Simulation summary

We ran rMS-RPBEl on a titanium dopant on a hafnium site in cubic HfFe4Pt (No. 216) (site fraction 1/4) (remark: doubtful: it includes the strain energy of another functional's geometry) and found that its substitution energy is 0.33 eV.